Calculated properties

Task: estimate the r2SCAN result for IrRh₂V (No. 38).
Answer: Bader partial charge averaged over V sites 1.32 e, Bader partial charge averaged over Rh sites -0.35 e and Bader partial charge averaged over Ir sites -0.62 e

Q: What does r2SCAN give for AlZnF₅ (No. 15)?
A: The Bader partial charge averaged over Zn sites is 1.56 e, the Bader partial charge averaged over Al sites is 2.65 e and the Bader partial charge averaged over F sites is -0.84 e.

Q: What does r2SCAN give for Pb₃Pt₂RhCe₂Ca (No. 38)?
A: The Bader partial charge averaged over Ca sites is 1.39 e, the Bader partial charge averaged over Ce sites is 1.51 e, the Bader partial charge averaged over Rh sites is -0.85 e, the Bader partial charge averaged over Pt sites is -1.48 e and the Bader partial charge averaged over Pb sites is -0.20 e.

Q: What does r2SCAN give for Na₃AlH₂P₂O₉ (No. 12)?
A: The Bader partial charge averaged over Na sites is 0.89 e, the Bader partial charge averaged over Al sites is 2.61 e, the Bader partial charge averaged over H sites is 0.63 e, the Bader partial charge averaged over P sites is 3.88 e and the Bader partial charge averaged over O sites is -1.59 e.

Q: What does r2SCAN give for WTa₂Ti (No. 225)?
A: The Bader partial charge averaged over Ti sites is 1.04 e, the Bader partial charge averaged over Ta sites is 0.18 e and the Bader partial charge averaged over W sites is -1.40 e.

Task: estimate the r2SCAN+rVV10 result for Sc₃YLa₃Se₈ (No. 166).
Answer: Bader partial charge averaged over La sites 1.55 e, Bader partial charge averaged over Y sites 1.82 e, Bader partial charge averaged over Sc sites 1.66 e and Bader partial charge averaged over Se sites -1.43 e

Task: estimate the r2SCAN result for YbPd5Al2 (I4/mmm).
Answer: Bader partial charge averaged over Yb sites 1.51 e, Bader partial charge averaged over Pd sites -1.09 e and Bader partial charge averaged over Al sites 1.97 e

Q: What does r2SCAN give for ReCa₂NaO₆ (No. 14)?
A: The Bader partial charge averaged over Na sites is 0.87 e, the Bader partial charge averaged over Ca sites is 1.62 e, the Bader partial charge averaged over Re sites is 3.12 e and the Bader partial charge averaged over O sites is -1.21 e.

Task: estimate the r2SCAN result for InAuNb₄C₂ (No. 187).
Answer: Bader partial charge averaged over Nb sites 1.35 e, Bader partial charge averaged over Au sites -1.08 e, Bader partial charge averaged over In sites -0.53 e and Bader partial charge averaged over C sites -1.90 e

Q: What does r2SCAN give for ZnTi₆Sb₂ (No. 189)?
A: The Bader partial charge averaged over Ti sites is 0.98 e, the Bader partial charge averaged over Zn sites is -2.08 e and the Bader partial charge averaged over Sb sites is -1.89 e.

Task: estimate the r2SCAN+U result for V₃K₃O₈ (No. 164).
Answer: Bader partial charge averaged over K sites 0.86 e, Bader partial charge averaged over V sites 2.18 e and Bader partial charge averaged over O sites -1.14 e

Task: estimate the r2SCAN result for Pt₂Ta₃Ti₃ (No. 155).
Answer: Bader partial charge averaged over Ti sites 1.19 e, Bader partial charge averaged over Ta sites 0.43 e and Bader partial charge averaged over Pt sites -2.44 e